According to r²SCAN, TiRh2Cd (P4/mmm) has a mean interband ε2 from 800 to 2500 nm of 39.
According to r²SCAN, ZrRhCu2 (I-4m2) has a mean interband ε2 from 800 to 2500 nm of 15.
According to r²SCAN, MoCrPt6 (P4/mmm) has a mean interband ε2 from 800 to 2500 nm of 72.
At the r²SCAN level, ScMnFeC₂ (I4̄m2) shows a mean interband ε2 from 800 to 2500 nm of 31.
According to r²SCAN, ordered VW₀.₈Mo₀.₂ (P4/mmm) has a mean interband ε2 from 800 to 2500 nm of 27.
According to r²SCAN, Hf₃NiBe₂Al₃ (P6̄2m) has a mean interband ε2 from 800 to 2500 nm of 26.
At the r²SCAN level, Ag₆Au₂Al (C2/m) shows a mean interband ε2 from 800 to 2500 nm of 33.
At the r²SCAN level, NbNiB (Cmcm) shows a mean interband ε2 from 800 to 2500 nm of 38.
At the r²SCAN level, La₅Al₂Sn₅ (C2/m) shows a mean interband ε2 from 800 to 2500 nm of 30.
At the r²SCAN level, Sc₃Au₅ (P6̄2m) shows a mean interband ε2 from 800 to 2500 nm of 40.
According to r²SCAN, Sc₂ZnIn₂ (Amm2) has a mean interband ε2 from 800 to 2500 nm of 26.
According to r²SCAN, Hf₄O (Cmce) has a mean interband ε2 from 800 to 2500 nm of 28.
According to r²SCAN, TiNbIn (C2/m) has a mean interband ε2 from 800 to 2500 nm of 39.
At the r²SCAN level, Y₃Pt₇Ag₂ (R3̄m) shows a mean interband ε2 from 800 to 2500 nm of 48.
At the r²SCAN level, Y2TiIr4Ge3 (P-4m2) shows a mean interband ε2 from 800 to 2500 nm of 26.
According to r²SCAN, Ti₄NiC₂ (Cmcm) has a mean interband ε2 from 800 to 2500 nm of 36.
According to r²SCAN, CaIr₆Si₄ (P6̄m2) has a mean interband ε2 from 800 to 2500 nm of 27.
According to r²SCAN, ZrTa₂NbB₄ (Pmm2) has a mean interband ε2 from 800 to 2500 nm of 29.
At the r²SCAN level, Sc2ZnSn2 (P4/mbm) shows a mean interband ε2 from 800 to 2500 nm of 32.
At the r²SCAN level, MgZr2C (R-3m) shows a mean interband ε2 from 800 to 2500 nm of 29.
According to r²SCAN, V2MoIn (P4/mmm) has a mean interband ε2 from 800 to 2500 nm of 32.
According to r²SCAN, Dy₃Pd₂Ga₉ (Immm) has a mean interband ε2 from 800 to 2500 nm of 39.
At the r²SCAN level, Sr₆BiO₈ (Fm3̄m) shows a mean interband ε2 from 800 to 2500 nm of 0.00.
At the r²SCAN level, Pd₆Ag₅Sn (P2/m) shows a mean interband ε2 from 800 to 2500 nm of 31.
At the r²SCAN level, MgNiSb (Pnma) shows a mean interband ε2 from 800 to 2500 nm of 17.
At the r²SCAN level, NbCo₂Pd (P4/mmm) shows a mean interband ε2 from 800 to 2500 nm of 29.
At the r²SCAN level, LaAg₃Sn₂ (C2/m) shows a mean interband ε2 from 800 to 2500 nm of 28.
At the r²SCAN level, KRh₂SbP (I4mm) shows a mean interband ε2 from 800 to 2500 nm of 8.3.
According to r²SCAN, RhPtSn2 (Pmc21) has a mean interband ε2 from 800 to 2500 nm of 31.
At the r²SCAN+rVV10 level, TaNiS₅ (Cmcm) shows a mean interband ε2 from 800 to 2500 nm of 19.
According to r²SCAN, CaNiSi₂ (R3̄m) has a mean interband ε2 from 800 to 2500 nm of 12.
At the r²SCAN level, IrIn₅ (I4/mcm) shows a mean interband ε2 from 800 to 2500 nm of 31.